{"compound": "phosphammite ((NH4)2HPO4)", "method": "r²SCAN+rVV10 shifted to the HSE06 gap", "onset of direct absorption at 1 per μm [eV]": 7.83, "theoretical onset above band gap [eV]": 0.98, "onset of direct absorption at 10 per μm [eV]": 8.60, "direct absorption at 589 nm [per μm]": 0.00, "efficiency of an ideal solar cell 0.5 μm thick by direct absorption [%]": 0.0}
{"compound": "Sn2B2O5", "space_group": "P1", "method": "r²SCAN shifted to the HSE06 gap", "onset of direct absorption at 1 per μm [eV]": 3.43, "theoretical onset above band gap [eV]": 0.24, "onset of direct absorption at 10 per μm [eV]": 4.05, "direct absorption at 589 nm [per μm]": 0.00, "efficiency of an ideal solar cell 0.5 μm thick by direct absorption [%]": 1.7}